According to r²SCAN, Pd3Cu2Ga4 (C2/m) has a states at the Fermi level of 0.31 per eV per atom.